formula & space group & case & theory & remark & result \\
\hline
bare α-quartz SiO2(0001), closed by siloxane bridges & - & Al atom (bonded to 3 Cl, and to O of the surface) of intact adsorbed AlCl3, coverage 0.70 per nm² & HSE06 ΔSCF on r2SCAN+rVV10 geometries & its lab check passed, but had no case like this; its calibration, in a metal, may not carry over & Al 2p3/2 core ionization energy (relative to the vacuum level of the surface with no adsorbate, calibrated using one experimental peak) 80.80 eV \\
ScAl & Pm-3m & Mn migration by the vacancy mechanism, on Al's site, paired with a vacancy of Al, rich limits set by the pure elements or spontaneous vacancies, ignoring other compounds & optB86b-vdW on r2SCAN geometries & the same calculation in r2SCAN missed its lab check; the whole cell distorts, so it may depend on the cell's size; an upper bound; diffusion in real samples may be far faster & diffusion activation energy at the equilibrium vacancy concentration under Sc-rich conditions 3.15 eV; diffusion activation energy at the equilibrium vacancy concentration under Al-rich conditions 4.10 eV \\
etch reaction of GeH(OH)$_2$-GeH$_3$ with NH$_4$⁺/HF$_2$⁻ (germanium cluster model, Ge-Ge bond breaking, aqueous) & - & 3 additional explicit water molecules, 1 M preassociated etchant, associative pathway & ωB97M-V/SMD//B3LYP-D4 & this method missed its lab check & Gibbs free energy of association of the separated reactants into the reactant complex at 25 °C 18.3 kJ/mol; relative Gibbs energy of TS1 (Ge-F formation, 25 °C, separated reactants taken as zero) 44.2 kJ/mol; ΔG of the first intermediate (adduct) vs. separated reactants at 25 °C 39.6 kJ/mol; ΔG(TS2, Ge–Ge cleavage) vs. separated reactants at 25 °C 132.7 kJ/mol; Gibbs energy of the 2nd intermediate with respect to the infinitely separated reactants at 25 °C (bond ruptured, new group attached to the centre) 124.9 kJ/mol; TS3 free energy referenced to the free reactants (H transfer, 25 °C) 126.2 kJ/mol \\
monoclinic HfO2 & P21/c & Ca on Hf's site next to interstitial F, net spin 1 μB at charge -2 and 0 μB at charge -3, in a metastable form at charge -2 & HSE06 & one charge is never the lowest (negative U); such energies were too low in their lab check & E$_{em}$^vert (e⁻ capture, initial q = -2) 2.13 eV \\
rock salt ZnO with Na on 4.17% of the cation sites and Y on 4.17% of the cation sites & - & stress-free, one quasi-random Zn44Na2Y2O48 cell & r²SCAN & the same calculation in r2SCAN+rVV10 missed its lab check & energy relative to the wurtzite-type (B4) structure 154.1 meV per formula unit \\
silicon vacancy close to the interface between a SiO$_2$ overlayer and 4H-SiC(11-20) & - & 2.3 Å past interface 1 into 4H-SiC, position bonded to 4 carbon atoms & HISS & one site in one model; the defect moves or rebonds away from this site; its rebonding leaves an atom further out short of a bond; a broken-symmetry spin state; the same calculation in HSE06 missed its lab check & ε(+1/0) − E$_{VBM}$, 4H-SiC 2.17 eV \\
bare rhodium (111) substrate & - & band of the symmetric Rh-Ti stretch of Ti bonded to two Cl and four Rh (mixed with the symmetric Ti-Cl stretch of Cl bonded to Rh and Ti; one mode per cell) at the reacting site after the step TiCl3* → TiCl2* + Cl* (earlier: TiCl4 dissociates at its bond to Cl), cell area 1.0 nm² & r2SCAN+rVV10 & not checked against measurements; the product may have lower forms & infrared intensity per cell for polarization perpendicular to the surface 13 km/mol \\
amorphous phase of Hf$_2$Si$_2$O$_5$N$_2$ & - & reaction Hf-O + NH3 → Hf-NH2 + H-O of one molecule with one Hf-O bond, at one representative 2.03 Å Hf–O bond, attacked Hf coordinated by 5 O and 1 N, leaving O by 1 Si and 2 Hf at 84° and 131° to that bond & r2SCAN+rVV10 & not checked against measurements; a learned potential made the glass; other bonds change too; the search is unsure in glasses with a metal & ΔE(free molecule + empty glass → pre-reaction complex) 0.11 eV \\